Simulation summary

GaAlAsSb (Cm)
functional: DFT (PBEsol)
ΔH_f: -0.2 eV per atom